First-principles data

r²SCAN predicts that Zn replacing In in InGaO₃ (R32) (1 in every 8 substituted) has a unit cell dimension a of 5.256 Å, a cell length c of 13.91 Å, an average of the 6 shortest interatomic distances from the doping site of 2.136 Å and a ΔV_atom/V_atom of -1.114 %.